Q: What does r2SCAN give for Al₃Gd₃Ge₂Pd in #189?
A: The ρλ product along the least favorable axis is 38.0 ×10⁻¹⁶ Ω m².

Q: What does r2SCAN give for Ga₅Y₂ in #12?
A: The DOS at E_F is 0.24 per eV per atom.

Q: What does r2SCAN give for CuLuPbSe₃ in #63?
A: The linear pressure coefficient of E_g is 15.0 meV/GPa, the computed volume deformation potential of the band gap a_V is -0.84 eV, the computed a_V (lowest direct gap) is -1.14 eV and the bulk modulus (K) is 56.0 GPa.

Q: What does r2SCAN give for Mg4Pd3As in R-3m?
A: The avg. Bader vol. (Mg) is 5.7 Å^3, the avg. Bader vol. (Pd) is 26.4 Å^3 and the avg. Bader vol. (As) is 30.3 Å^3.